First-principles data

## otherwise H-covered diamond(111), reaction SiH3* → SiH2* + H* (decomposition of an adsorbed fragment; the group's H moves to a surface C atom that is two bonds from its site) at two neighbouring top atoms (C-SiH3 and bare C), 0.88 nm² cell
r2SCAN+rVV10 results
remark: charges from the smooth valence density
q_Bader(reacting C) at the TS: -0.09 e
q_Bader(reacting Si) at the TS: 2.27 e
q_Bader(reacting H) at the TS: -0.34 e